Simulation summary

Antimony at the germanium position (site 2 of 3) in orthorhombic InPd3Sr2Ge4 [C222] (1 in 12) was studied in PET-OMat-S (machine-learned potential), where its ΔE_sub equals -0.07 eV.
Si substituting for Al (site 2 of 2) in defect chalcopyrite CdAl2S4 [I-4] (1 in 10) was studied in r2SCAN, where its ΔE_sub equals 3.47 eV.
Ca substituting for Sc in delafossite ScCuO2 [R-3m] (1 in 7) was studied in r2SCAN+D3(BJ), where its ΔE_sub equals 2.73 eV.
Within vdW-DF-cx, iodine at the sulfur position in hexagonal WSSe [P-6m2] (1 in 8) (remark: doubtful: it includes the strain energy of another functional's geometry) is found to have a ΔE_sub of 2.16 eV.
Within vdW-DF2, rubidium at the barium position in tetragonal RuLaMgBaO6 [I-4] (1 in 4) (remark: not the ground state; doubtful: it includes the strain energy of another functional's geometry) is found to have a ΔE_sub of 4.00 eV.
Within r2SCAN, platinum at the vanadium position in B2 RuV (1 in 16) is found to have a ΔE_sub of -0.47 eV.
Zinc at the arsenic position in cubic Cu3AsS4 [P-43m] (1 in 8) was studied in PBEsol, where its ΔE_sub equals -0.95 eV.
Within PBEsol, tellurium at the nickel position (site 2 of 2) in T′-Ni3La4O8 (1 in 6) (remark: doubtful) is found to have a ΔE_sub of 1.51 eV.
Within HSE06, nickel at the platinum position in hexagonal PtY2Si3 [P6/mmm] (1 in 4) (remark: doubtful: it includes the strain energy of another functional's geometry) is found to have a ΔE_sub of 1.26 eV.
Tin at the lead position in hexagonal Pb3Zr5 [P6_3/mcm] (1 in 12) was studied in TM (remark: doubtful: it includes the strain energy of another functional's geometry), where its ΔE_sub equals -1.00 eV.
Within PET-OMat-S+D3(BJ) (machine-learned potential), silicon at the germanium position in tetragonal Hf3GeO8 [I-42m] (1 in 4) is found to have a ΔE_sub of -3.00 eV.
Platinum at the scandium position in zircon-type VScO4 (1 in 6) was studied in PBEsol, where its ΔE_sub equals 10.56 eV.
Lead at the tin position in tetragonal SnHfSr2O6 [I4/m] (1 in 4) was studied in PET-OMat-S (machine-learned potential), where its ΔE_sub equals 2.87 eV.
Within r2SCAN, barium at the strontium position in rhombohedral NiPtSr2O6 [R-3] (1 in 6) (remark: doubtful: the cell isn't fully relaxed) is found to have a ΔE_sub of -0.23 eV.
Within MACE-MPA-0 (machine-learned potential), germanium at the boron position (site 2 of 2) in orthorhombic Al2B3N5 [Imm2] (1 in 15) is found to have a ΔE_sub of 2.79 eV.
Sc substituting for Ca in CaZnPtGe2 [I-4m2] (1 in 5) was studied in HSE06 (remark: doubtful: it includes the strain energy of another functional's geometry), where its ΔE_sub equals 0.09 eV.
Arsenic at the silicon position (site 1 of 2) in trigonal Zn3Rh2MgSi2 [P3m1] (1 in 8) was studied in PBEsol, where its ΔE_sub equals 0.64 eV.
Mg substituting for In (4-fold site) in Ni3In7 [Im-3m] (1 in 28) was studied in MACE-MPA-0 (machine-learned potential), where its ΔE_sub equals -0.16 eV.
Within PBEsol, silver at the ruthenium position in tetragonal RuVTa6 [I4/mmm] (1 in 4) is found to have a ΔE_sub of 2.27 eV.
Within optB86b-vdW, Ti substituting for Si in thortveitite (Sc2Si2O7) [C2/m] (1 in 8) (remark: doubtful: it includes the strain energy of another functional's geometry) is found to have a ΔE_sub of -0.44 eV.
Calcium at the lanthanum position in double perovskite WFeLaNaO6 (1 in 4) was studied in r2SCAN+rVV10 (remark: doubtful: it includes the strain energy of another functional's geometry), where its ΔE_sub equals 1.12 eV.
Within SevenNet-0 (machine-learned potential), bismuth at the selenium position (next to 1 Mo and 2 V) in orthorhombic VMoSe4 [Pmma] (1 in 16) (remark: doubtful: it includes the strain energy of another functional's geometry) is found to have a ΔE_sub of 1.36 eV.
Within r2SCAN+D3(BJ)-ATM, germanium at the phosphorus position (site 5 of 8) in monoclinic GaIn7P8 [Cm] (1 in 16) (remark: doubtful: it includes the strain energy of another functional's geometry) is found to have a ΔE_sub of 1.60 eV.
Within MACE-MPA-0 (machine-learned potential), hydrogen at the oxygen position (site 3 of 4) in monoclinic Sr2GeO4 [P2_1/c] (1 in 16) is found to have a ΔE_sub of 4.06 eV.